1. a-Si3N4 (4.3 NH2/nm², 4.3 NH/nm²) vs. a-SiO2 (4.1 OH/nm²), initial uptake of tetrakis(dimethylamido)molybdenum with no inhibitor, 10 Pa precursor partial pressure: transition-state theory on optB88-vdW//r²SCAN+rVV10 (no better than guessing on published processes) (remark: r2SCAN+rVV10 missed its lab check on sticking probabilities; first steps on ideal surfaces, not a film's selectivity; one patch of a glass that a learned potential made; the reference surface relaxed to a lower form; the slab has a lower form; this approach missed its lab check on selectivity; uptake on SiO2 may be too high) log10 of the uptake rate on Si3N4 over that on SiO2 (150 °C) -3.6, log10 of the uptake rate on Si3N4 over that on SiO2 (250 °C) -4.2, log10 of the uptake rate on Si3N4 over that on SiO2 (350 °C) -4.6